1L-WSeS/1L-phosphorene by r²SCAN+rVV10 with HSE06 band edges (remark: this method failed a lab check: barrier for holes) -> hole barrier from the lower sheet into the upper 0.524 eV
1L-HfSeS/1L-PtSeS by r²SCAN+rVV10 with HSE06 band edges (remark: this method failed a lab check: barrier for holes) -> hole barrier from the lower sheet into the upper -0.572 eV
1L-MoS$_{2}$/1L-PtTeS by r²SCAN+rVV10 with HSE06 band edges (remark: this method failed a lab check: barrier for holes) -> hole barrier from the lower sheet into the upper -0.208 eV
PdSe2 on MoS2 by r²SCAN+rVV10 with HSE06 band edges (remark: this method failed a lab check: barrier for holes) -> hole barrier from the lower sheet into the upper -0.230 eV
1L-SnSe$_{2}$/1L-WSeS by r²SCAN+rVV10 with HSE06 band edges (remark: this method failed a lab check: barrier for holes) -> hole barrier from the lower sheet into the upper 0.597 eV
1L-PbI$_{2}$/1L-BiOBr by r²SCAN+rVV10 with HSE06 band edges (remark: this method failed a lab check: barrier for holes) -> hole barrier from the lower sheet into the upper -1.14 eV
1L-MoO$_{3}$/1L-ZnPS$_{3}$ by r²SCAN+rVV10 with HSE06 band edges (remark: unreliable, as it has next to no gap; this method failed a lab check: barrier for holes) -> hole barrier from the lower sheet into the upper 2.46 eV
1L-MoO$_{3}$/1L-ZrNCl by r²SCAN+rVV10 with HSE06 band edges (remark: unreliable, as it has next to no gap; this method failed a lab check: barrier for holes) -> hole barrier from the lower sheet into the upper 2.22 eV
MoSeS on HgI2 by r²SCAN+rVV10 with HSE06 band edges (remark: this method failed a lab check: barrier for holes) -> hole barrier from the lower sheet into the upper -0.149 eV
1L-ZrNBr/1L-HfSeS by r²SCAN+rVV10 with HSE06 band edges (remark: this method failed a lab check: barrier for holes) -> hole barrier from the lower sheet into the upper 0.859 eV
1L-ZrSeS/1L-WSi$_{2}$N$_{4}$ by r²SCAN+rVV10 with HSE06 band edges (remark: this method failed a lab check: barrier for holes) -> hole barrier from the lower sheet into the upper 0.592 eV
1L-InSe/1L-GaS by r²SCAN+rVV10 with HSE06 band edges (remark: this method failed a lab check: barrier for holes) -> hole barrier from the lower sheet into the upper -0.381 eV
1L-MoSeS/1L-WS$_{2}$ by r²SCAN+rVV10 with HSE06 band edges (remark: this method failed a lab check: barrier for holes) -> hole barrier from the lower sheet into the upper 0.447 eV
1L-ZrSSe/1L-W$_{0.5}$Mo$_{0.5}$Te$_{2}$ by r²SCAN+rVV10 with HSE06 band edges (remark: unreliable, as it has next to no gap; this method failed a lab check: barrier for holes) -> hole barrier from the lower sheet into the upper 1.24 eV
HfNI on BiITe by r²SCAN+rVV10 with HSE06 band edges (remark: this method failed a lab check: barrier for holes) -> hole barrier from the lower sheet into the upper -0.541 eV
ZnPS3 on MoS2 by r²SCAN+rVV10 with HSE06 band edges (remark: this method failed a lab check: barrier for holes) -> hole barrier from the lower sheet into the upper 0.560 eV